optB86b-vdW gives MgLa2CoO6 (R-3) (+0.8% uniaxial strain along [0001]) a total magnetic moment per atom of 0.10 μ_B/atom.
SevenNet-l3i5 (machine-learned potential) gives PbTaNbO6 (P-1) (P-1 chemical order, 67% hetero-pairs) a modulus of rigidity (Hill average) of 40.97 GPa, an E_VRH of 106.6 GPa, a maximum phonon frequency at Γ (simulation cell) of 816.1 cm^-1, a relative energy E_rel (reference: Cm ordering) of 1.014 meV per atom, an isotropic Poisson ratio (VRH) of 0.301 and a speed of sound (longitudinal, polycrystalline) of 4.562 km/s.